r2SCAN predicts that Br2ClF4IRb4 (Amm2) has an average volume per atom of 27.3 A^3/atom. MS-PBEl gives Cu2V3 (I4/mmm) (at a pressure of 4 GPa) a density of electronic states g(E) within roughly 0.2 eV on either side of the Fermi level of 0.702 states/eV per atom. r2SCAN predicts that CuPdTi2 (P4/mmm) has a density of electronic states g(E) within roughly 0.2 eV on either side of the Fermi level of 1.295 states/eV per atom and a mean Fermi speed of 2.541 10⁵ m/s. HSE06 predicts that CdNaRbTe2 (I-4m2) has a ΔHf of -0.92 eV per atom. r2SCAN predicts that Be4Cd2S3Se3 (P3m1) has a ρ of 4.275 g cm⁻³, an average nearest-neighbour interatomic distance of 2.198 Å, a lattice parameter a of 3.757 Å, a lattice parameter c of 18.88 Å and an average distance from the Cd site to its 4 nearest neighbors of 2.508 Å. r2SCAN predicts that CSc2 (R-3m) has an average volume per atom of 17.8 A^3/atom. PBEsol gives Cu2LaPt3 (P6/mmm) an average volume per atom of 17.0 A^3/atom. PBEsol predicts that AgLiO4S (I-4) has a Voigt–Reuss–Hill shear modulus of 11.62 GPa, a VRH-averaged elastic modulus E of 32.23 GPa, a C11 of 63.43 GPa, a C12 of 35.75 GPa and a C13 of 43.24 GPa. PET-OMat-S (machine-learned potential) gives K2BeGeTe4 (I-4) (+3% biaxial strain in the (001) plane, other dimensions held) a strain energy of 10.57 meV/atom and an average of the two in-plane principal stresses (tension taken as positive) of 1.488 GPa. r²SCAN+rVV10 gives RuCuAl (I4mm) a density of electronic states g(E) within roughly 0.2 eV on either side of the Fermi level of 0.953 states/eV per atom, a mean Fermi speed of 3.002 10⁵ m/s, an isotropically averaged Drude plasma energy of 4.823 eV, an ωp (basal plane) of 5.110 eV, a bare c-axis plasma frequency ωp,c of 4.192 eV and a direction-averaged ρλ of 7.713 10⁻¹⁶ Ω m². rVV10 predicts that Cl2SSr2 (R-3m) has a ΔHf of -2.54 eV per atom. r2SCAN gives Be2Br3Cl3Cs2 (P1) an εs of 5.1. PET-OMat-S (machine-learned potential) gives CdKNaTe2 (I-4m2) a lowest zone-centre optic mode frequency (negative when imaginary) of 39.77 cm⁻¹. LDA predicts that In2Ga2STe3 (P3m1) (remark: without LO-TO splitting) has a highest Γ-point phonon frequency of 291 cm⁻¹. optPBE-vdW predicts that VZrS3Se (Cm) has a density of electronic states g(E) within roughly 0.2 eV on either side of the Fermi level of 0.486 states/eV per atom, a near-EF spin polarization of 93.70 % and a largest local magnetic moment (spin contribution) of 1.095 Bohr magnetons. r2SCAN gives CuInSTe (I212121) a ΔHf of -0.46 eV per atom. r2SCAN predicts that CNTiV (R3m) (at a pressure of 5 GPa) has an average volume per atom of 9.1 A^3/atom. SevenNet-0 (machine-learned potential) gives LuGaF6 (R-3) an average volume per atom of 16.0 A^3/atom. PBEsol predicts that AsCuNa2Te4 (I-42m) (remark: without LO-TO splitting) has a highest Γ-point phonon frequency of 202 cm⁻¹. rev-vdW-DF2 gives SbH (P21/m) (remark: doubtful) an average volume per atom of 21.3 A^3/atom. HSE06+D3(BJ) predicts that ClPo (C2/m) (remark: without LO-TO splitting) has a highest Γ-point phonon frequency of 268 cm⁻¹. PBEsol+D3(BJ) predicts that AsCsLi2 (R-3m) (remark: without LO-TO splitting) has a highest Γ-point phonon frequency of 474 cm⁻¹. PBEsol gives Be3Cd3S5Se (P3m1) an average volume per atom of 19.6 A^3/atom. PBEsol gives AlCsH6NaRb (F-43m) a longitudinal wave velocity of the polycrystalline aggregate of 4.165 km s⁻¹, a shear sound speed (polycrystalline) of 2.550 km s⁻¹ and a Debye temperature from elastic constants of 343.1 K. PET-OMat-S (machine-learned potential) gives Au3Ti (P4/mmm) a compression modulus of 136 GPa. LDA predicts that BaO6Rh2 (P-31m) has a density of electronic states g(E) within roughly 0.2 eV on either side of the Fermi level of 0.678 states/eV per atom. r2SCAN gives AgHfNbO5 (C2/c) a maximum zone-centre vibrational frequency of the computational cell of 912.3 cm⁻¹. AM05 gives Se2Sn (I-42d) (-4.5% [110] uniaxial strain) (remark: without LO-TO splitting) a highest Γ-point phonon frequency of 240 cm⁻¹. LDA gives Fe2NaS4Tl (Cm) (remark: not the ground state; doubtful) a density of electronic states g(E) within roughly 0.4 eV on either side of the Fermi level of 0.665 states/eV per atom. PBEsol predicts that BaBi2Na2Sr (P-4m2) has a mh* (harmonic average over directions) of 0.942 m_0, a Voigt–Reuss–Hill shear modulus of 10.27 GPa, a VRH-averaged elastic modulus E of 26.75 GPa, a C11 of 36.30 GPa and a C12 of 17.13 GPa. HSE06 gives Ag3As11 (Cm) (-2% isotropic strain within the (001) plane) a lowest zone-centre optic mode frequency (negative when imaginary) of 39.11 cm⁻¹. PBEsol+U+SOC predicts that Cd2HgTe4Zn (Pmm2) (remark: doubtful: the gap is so narrow that the bands may be crossed or inverted) has a calculated direct gap Eg,dir of 0.031 eV.